First-principles data

Cl$_2$O$_2$Sr$_2$Zn in I4/mmm was studied in r²SCAN+rVV10, where its DOS effective mass of electrons m$_{de}$ equals 0.45 mₑ, its effective electron mass m$_n$* in the direction of lowest mass equals 0.34 mₑ, its largest principal value of the conduction-band effective mass tensor equals 0.96 mₑ, its energy of the next band above the CBM at the same k-point, relative to the CBM equals 1.23 eV, its density of states effective mass of holes m$_{dh}$ equals 1.96 mₑ and its effective hole mass m$_h$* along the direction of smallest mass equals 0.49 mₑ.